Computed values

(100) Ba2Cu4Zn5 surface in C2/m, No. 12, thickness t = 15.3 Å by rev-vdW-DF2 (remark: doubtful: it includes the strain energy of another functional's geometry) → surface energy 1.03 J/m²
ZnAl2GeN4 in I-42m, No. 121, point defect Ag_Zn, 1-in-5 replacement by DFT (PBEsol) → net spin moment of the cell 1 μB, largest spin moment on one atom 0.222 μB
PtAu4Cu5 in P4/mmm, No. 123 by r2SCAN meta-GGA → lattice constant a 2.816 Å, lattice constant c 18.03 Å, density 15.11 g/cm³, mean distance to the nearest neighbour 2.676 Å, shortest distance between two atoms 2.620 Å
(110) Cr8Ru surface in I4/mmm, No. 139, thickness t = 18.1 Å by optB86b-vdW → work function 5.10 eV
rock-salt niobium carbide, point defect Pt_Nb, 1-in-27 replacement by HSE06 hybrid DFT (remark: doubtful) → substitution energy 5.24 eV
(10-10) ScRhAs surface in P-62m, No. 189, thickness t = 22.7 Å by MACE-MPA-0 (machine-learned potential) → surface energy 1.42 J/m²
Ba2Mg6Sn3 in P-62m, (10-10) surface, 7.6 Å film by r2SCAN meta-GGA → surface energy 0.60 J/m²
FeGa in R-3m, Ge substituting for Ga (site 1 of 3), 1 in 13 by PBEsol+DMFT → largest lasting moment of a d shell in the paramagnet 1.475 μB, largest instantaneous moment of a d shell 2.144 μB
(11-20) NaIrS2 surface in P-3m1, No. 164, thickness t = 5.4 Å by DFT-LDA → work function 4.67 eV
(100) CaZrP surface in P4/nmm, No. 129, thickness t = 18.5 Å by r²SCAN+SOC (remark: doubtful: it includes the strain energy of another functional's geometry) → surface energy 1.27 J/m²
(100) Ba2UCuO6 surface in I4/m, No. 87, thickness t = 8.5 Å by HSE06 hybrid DFT (remark: doubtful) → computed band gap 0.00 eV
LaGa3 in C2/m, No. 12 by DFT (PBEsol) → formation energy -0.63 eV per atom
IrRhPt4Al8 in P2/m, No. 10 by DFT (PBEsol) → longitudinal speed of sound in a polycrystal 5.444 km/s, transverse speed of sound in a polycrystal 3.018 km/s, elastic Debye temperature 405.4 K
Cs2H2SSe in P-1 by r²SCAN+D3(BJ) (remark: doubtful: it includes the strain energy of another functional's geometry) → formation energy -0.92 eV per atom
PbS (lead sulfide) in P63/mmc, No. 194, (11-20) facet, thickness t = 8.1 Å by DFT (PBEsol) → electron affinity 3.64 eV; vs observed: PbS (Fm-3m): electron affinity 4.6 eV (300 K)
LaCu2Sb2Se2O4 in I4/mmm, Li substituting for Cu, 1 in 8 by SOGGA (remark: doubtful: it includes the strain energy of another functional's geometry) → substitution energy -1.23 eV
NaBaSr3Ta3O12 in R-3m, No. 166 by MACE-MPA-0 (machine-learned potential) → highest zone-centre vibration of the computed cell 807.4 cm⁻¹
V2WMoS8 in P3m1, neutral Mo-on-V antisite (site 1 of 2), 36-atom cell, from the pure elements by r2SCAN meta-GGA (remark: doubtful: it includes the strain energy of another functional's geometry) → formation energy 0.54 eV
Ti3Sn in I4/mmm, No. 139, point defect Nb_Ti (site 1 of 2), 1-in-27 replacement by PET-OMat-S (machine-learned potential) → substitution energy 0.38 eV
Pt5Cu4 in P1, No. 1, point defect Zn_Cu (site 1 of 4), 1-in-16 replacement by HSE06 hybrid DFT (remark: doubtful: it includes the strain energy of another functional's geometry) → substitution energy -0.94 eV
NiCu4Ag2Zn in P4/mmm, No. 123 by r2SCAN meta-GGA → density of states within about 0.4 eV of the Fermi level 0.349 states/eV per atom, energy of mixing from NiCu6Zn and NiAg6Zn in the P4/mmm structure 66.72 meV/atom
eta2-AlCu by HSE06 hybrid DFT → density of states within about 0.4 eV of the Fermi level 0.170 states/eV per atom
YTaN2O in Pmc21, No. 26 by HISS → electron effective mass 0.55 electron masses
RuSbS in P21, No. 4 by HSE06 hybrid DFT → mean distance from Sb to its 4 nearest neighbours 2.576 Å
LaPtAuSi2 in P4/nmm, (100) surface, 12.9 Å film by HSE06 hybrid DFT → density of states within about 0.2 eV of the Fermi level 0.358 states/eV per atom
(11-20) MgCdS2 surface in R3m, No. 160, thickness t = 10.2 Å by r²SCAN+D3(BJ)-ATM → ionization energy 6.31 eV
K2AsOF5 in I4mm, No. 107 by DSH → computed band gap 9.34 eV
ScMnRuSi2 in I-4m2, (100) surface, 7.7 Å film by r²SCAN+rVV10 → magnetic moment 0.59 μB per atom
Hf2AgZn2 in P4/mbm, No. 127 by r2SCAN meta-GGA → formation energy -0.17 eV per atom
(100) Y2S2Se surface in Immm, No. 71, thickness t = 12.0 Å by rev-vdW-DF2 → computed smallest direct gap 1.587 eV
(100) Nb2IrSi2 surface in P4/mbm, No. 127, thickness t = 12.2 Å by optB88-vdW (remark: doubtful: it includes the strain energy of another functional's geometry) → surface energy 2.38 J/m²
GeBi2Se4 in R-3m by r²SCAN+rVV10 → volume 27.0 Å³ per atom